ωB97M-V//r2SCAN+rVV10 with a CCSD(T) cluster correction gives the reaction O-Si(OEt)3* + H2O + H2O → O-Si(OH)(OEt)2* + EtOH + H2O (co-reactant's ligand exchange; following O-H* + Si(OEt)4 → O-Si(OEt)3* + EtOH; the grafted Si is bonded to one O of the surface) on α-cristobalite SiO2(101) with 4.9 single silanols per nm² (1.63 nm² cell) (remark: not checked against measurements) a co-adsorption energy of both molecules before reaction (negative if bound) of -1.12 eV, a reaction energy (from the separated reactants to the separated products) of 0.25 eV, a reaction energy (from the separated reactants to the adsorbed products, before desorption) of -0.37 eV and a desorption energy of both gaseous products of 0.62 eV.
RPBE//r2SCAN+rVV10 predicts that the etch step (*Ge)GeF3 + HF(g) + HF(g) → *GeH + GeF4(g) + HF(g) (HF breaking the last Ge-Ge back bond, with a second HF as the proton's relay; once the site has reacted with 2 HF) on Ge(111), with one H on each top Ge atom (1.25 nm² cell) (remark: not checked against measurements) has a co-adsorption energy of both molecules before reaction (negative if bound) of -0.31 eV and a reaction energy (from the separated reactants to the separated products, at the best site found) of -0.22 eV.
HSE06-D3(BJ)//r2SCAN+rVV10 with a ωB97M-V cluster correction predicts that the etch step (*N)2(*NH)SnF + HF(g) + H2O(g) → (*N)2SnF2···*NH2 + H2O(g) (HF adding across the Sn-N back bond (to *NH), with H2O as the proton's relay; Sn in place of the reacting Si atom) on β-Si3N4(0001) with 6.0 NH2 and 6.0 NH per nm² (1.50 nm² cell) (remark: not checked against measurements) has a co-adsorption energy of both molecules before reaction (negative if bound) of -1.38 eV.
rev-vdW-DF2//r2SCAN+rVV10 predicts that the etch step (*O)Si(OH)3 + H2O(g) + H2O(g) → *OH + H2O(g) + Si(OH)4(g) (H2O breaking the last Si-O back bond, with a second H2O as the proton's relay; once the site has reacted with 2 H2O) on amorphous Si$_{2}$N$_{2}$O surface with 1.7 NH$_{2}$/nm², 3.4 OH/nm² and 3.4 NH/nm² (initial d(Si-O) = 1.62, 1.62, 1.63, 1.63 Å at the reacting Si, 1.62 Å bond broken, cell area 1.18 nm²) (remark: not checked against measurements; one patch of a glass that a learned potential made; one site of one small amorphous model; the surface is metastable, as it has a lower form) has a co-adsorption energy of both molecules before reaction (negative if bound) of -1.15 eV.
RPBE//r2SCAN+rVV10 gives the etch step (*GeH)(*Si)2Si(OH) + HF(g) + H2O(g) → (*GeH)(*Si)2SiF + H2O(g) + H2O(g) (HF replacing OH, with H2O as the proton's relay) on (100) surface of Si$_{0.5}$Ge$_{0.5}$ whose dimers each carry OH on silicon and H on germanium, on alternate sides of the row (scission of the 1.66 Å bond at the Si center initially coordinated by one O (1.66 Å), two Si (2.35, 2.36 Å) and one Ge (2.47 Å), 1.22 nm² cell) (remark: not checked against measurements; one random arrangement of the alloy) a co-adsorption energy of both molecules before reaction (negative if bound) of -0.59 eV, a reaction energy (from the separated reactants to the separated products) of -0.44 eV, a reaction energy (from the separated reactants to the adsorbed products, before desorption) of -0.52 eV and a desorption energy of both gaseous products of 0.07 eV.